Task: estimate the HSE06 result for Ti4CrC2N3 in I4mm, tetragonal (remark: not the ground state).
Answer: calculated band gap 0.00 eV

Task: estimate the HSE06 result for reidite (ZrSiO4) in I41/a (at 4 GPa).
Answer: calculated band gap 6.12 eV
Measurements on ZrSiO4 (amorphous) at ambient pressure find a band gap of 6.0 eV.